Simulation summary

Q: What does DFT (r2SCAN) give for Ca2TiSe4 in Pnma?
A: The density ρ is 3.59 g/cm3, the decomposition energy ΔEd (compound minus competing phases) is 72 meV/atom and the atomisation energy per atom is 4.52 eV atom⁻¹.

Q: What does r2SCAN+rVV10 give for a (011) slab of orthorhombic CsBaBi in No. 62?
A: The specific surface energy is 0.4 J m⁻².

Task: estimate the diffusion Monte Carlo on cohesion (with LDA's fixed nodes) result for Sb2B4O5F8 in P1.
Answer: DMC cohesive energy 5.22 eV atom⁻¹

Q: What does r2SCAN+rVV10 give for tetragonal NiCoMoS4 in No. 91?
A: The net spin moment is 0.0 μB per atom.